Q: What does DD-RSH-CAM give for Bi on Mg's site in MgZnSe2 in P-4m2 (an ordered alloy) (remark: a lower state may be missing)?
A: The full width at half maximum of the emission band at room temperature for hole capture at charge 0 is 0.49 eV.